α-alumina, C_Al-Oᵢ complex, charge 0, spin 1/2, about C1 symmetry, nucleus: C with 3 O at 1.20 to 1.35 Å, part of the defect, 2.43 Å from the atom with the most spin | HSE06 (remark: this charge is never the stable one) | isotropic ¹³C hyperfine coupling constant -4.40 MHz | b(¹³C) (where A∥ = a + 2b) 6.36 MHz | spin density integrated over the atom's Voronoi cell 0.050 electrons | s-orbital spin population in the atom's PAW sphere 0.001 electrons | p-orbital spin population in the atom's PAW sphere 0.033 electrons
gas-phase dissociative ionization e⁻ + MoCpBr2 → MoCpBr⁺ + Br + 2 e⁻ | ωB97M-V//ωB97X-D3(BJ) (remark: not checked against measurements) | 0 K thermochemical threshold energy 9.89 eV
beta-silicon nitride, In_Si defect, charge -1, no free-carrier scattering, 1e20 defects/cm³ | r²SCAN + T-matrix and Boltzmann transport (remark: this method missed its lab check on dopants that give free carriers; the defect's scattering is probably a little low; this method makes the pure crystal's conductivity far too high) | mean phonon-defect scattering rate at 2 THz (force-constant perturbation only) 0.90 ns⁻¹ | mean phonon-defect scattering rate at 3 THz (force-constant perturbation only) 13 ns⁻¹ | mean phonon-defect scattering rate at 4 THz (force-constant perturbation only) 23 ns⁻¹ | mean phonon-defect scattering rate at 6 THz (force-constant perturbation only) 190 ns⁻¹ | mean phonon-defect scattering rate at 8 THz (force-constant perturbation only) 170 ns⁻¹ | mean phonon-defect scattering rate at 12 THz (force-constant perturbation only) 120 ns⁻¹
N/Mo(110) with 1.2 N atoms nm⁻² adsorbed on the originally clean surface, reaction N(g) → N(surface), 0.84 nm² cell | rev-vdW-DF2//r²SCAN+rVV10 (remark: r2SCAN+rVV10 missed its lab check) | average ΔE of reaction over the coverage range from zero to the present coverage -6.85 eV
monoclinic Ga₂O₃ (β phase, C2/m) with a substitutional Sb density of 6.3×10²⁰/cm³ (1.67% of the Ga lattice sites), periodic array of neutral dopants, site beside 6 O, at the undoped r2SCAN lattice, site symmetry m | r2SCAN (remark: not checked against measurements; another form is close in energy, and other methods may prefer it) | mean NN distance d_NN of Sb 2.222 Å | length of the shortest bond to antimony 2.170 Å | max. Sb NN distance 2.297 Å | Sb off-center displacement 0.13 Å | average nearest-neighbor distance of the replaced atom in the undoped crystal 1.998 Å | mean lattice strain Δa/a on cell relaxation 0.308 %
4H-silicon carbide, Mo_C defect, 4H polytype, hexagonal (h) C site, neutral, Mo relaxed off the site, like an interstitial beside a vacancy, 1e20 defects/cm³, averaged over directions | HSE06 (partly with r²SCAN force constants) + T-matrix and Boltzmann transport (remark: the same calculation in r2SCAN missed its lab check; from a small supercell, whose images affect the defect strongly) | k_L (T = 200 K) 229 W/mK | k_L (T = 400 K) 110 W/mK | k_L (T = 600 K) 77.9 W/mK
wurtzite Al0.67Sc0.33N with Si on 12.5% of the cation sites and compensating vacancies on 4.17% of the cation sites, stress-free, one quasi-random Al24Sc16Si6N48 cell, uniform polarization reversal through the layered hexagonal structure | r²SCAN+rVV10 | cell volume per cation at the saddle point 21.54 Å³ | axial ratio c/a at the transition state 1.256 | calculated E_gap (at the transition state) 2.1 eV
InGaZnO₄ in a low-density amorphous state at 5.24 g/cm³, Zn atom (bonded to 4 O; 3.30 Å from the defect) at interstitial H (charge +1; as a hydroxyl; nearest metals Ga at 2.5 Å, Zn at 2.7 Å, In at 2.9 Å, Ga at 3.0 Å and In at 3.0 Å) | r2SCAN (remark: such values missed their lab check; a learned potential made the glass) | ⁶⁷Zn NQCC (C_Q) -24.5 MHz | quadrupolar asymmetry parameter η_Q 0.15